With EAM (force field), we obtain for Ag1 Co1 Cu3 (I4mm) (under biaxial strain of -0.8% in the (001) plane) an energy difference ΔE with respect to the unstrained lattice of 0.446 meV atom⁻¹ and a mean in-plane stress (negative in compression) of -0.707 GPa. With CHGNet 0.3.0 (machine-learned potential), we obtain for Ag1 Al1 Cu1 (P3m1) (shear strain of +4.5% between the [1-100] and [11-20] directions) an energy difference ΔE with respect to the unstrained lattice of 2.428 meV atom⁻¹ and a shear component of the stress tensor of 1.176 GPa. Calculations on Ba1 O6 Pb1 Ti2 (I4mm) (under biaxial strain of +2% in the (110) plane, other dimensions fixed) with PBE yield an energy difference ΔE with respect to the unstrained lattice of 4.786 meV atom⁻¹ and a mean in-plane stress (negative in compression) of 2.950 GPa. Calculations on cubic potassium hexabromostannate (Fm-3m) (under biaxial strain of +0.75% in the (001) plane) with PBEsol yield an energy difference ΔE with respect to the unstrained lattice of 0.137 meV atom⁻¹ and a mean in-plane stress (negative in compression) of 0.130 GPa. Calculations on MgZnO2 (I41/amd) (+1% uniaxial strain along [100], other dimensions held) with PBEsol yield an energy difference ΔE with respect to the unstrained lattice of 0.663 meV atom⁻¹ and a uniaxial stress (tension positive) of 2.587 GPa. Calculations on zincblende indium arsenide (shear strain of +6.75% between the [001] and [110] directions) with PET-OMat-S (machine-learned potential) yield an energy difference ΔE with respect to the unstrained lattice of 14.42 meV atom⁻¹ and a shear component of the stress tensor of 2.272 GPa. With PET-OMat-S (machine-learned potential), we obtain for InNbO2Te2 (P21) (-1% uniaxial strain along [001]) an energy difference ΔE with respect to the unstrained lattice of 0.373 meV atom⁻¹ and a uniaxial stress (tension positive) of -0.460 GPa. With r2SCAN, we obtain for Hf3 N4 O6 Zr3 (Cm) (shear strain of +2.25% between the [001] and [100] directions) an energy difference ΔE with respect to the unstrained lattice of 1.957 meV atom⁻¹ and a shear component of the stress tensor of 1.984 GPa. Calculations on ordered GaAs$_{0.6}$Sb$_{0.4}$ (Cm) (under biaxial strain of -0.75% in the (001) plane) with PET-OMAD-S (machine-learned potential) yield an energy difference ΔE with respect to the unstrained lattice of 0.848 meV atom⁻¹ and a mean in-plane stress (negative in compression) of -0.757 GPa. Calculations on ordered Si$_{0.5}$Ge$_{0.5}$ (R-3m) (under biaxial strain of +2% in the (10-10) plane) with PET-OMat-S (machine-learned potential) yield an energy difference ΔE with respect to the unstrained lattice of 8.541 meV atom⁻¹ and a mean in-plane stress (negative in compression) of 3.035 GPa. With LDA, we obtain for CaHf2O5 (Cmcm) (+1.5% biaxial strain in the (001) plane) an energy difference ΔE with respect to the unstrained lattice of 5.916 meV atom⁻¹ and a mean in-plane stress (negative in compression) of 4.717 GPa. Calculations on Na4Ag4Se2TeS (I4mm) (+1.6% uniaxial strain along [100], other dimensions held) with LDA yield an energy difference ΔE with respect to the unstrained lattice of 0.780 meV atom⁻¹ and a uniaxial stress (tension positive) of 0.934 GPa.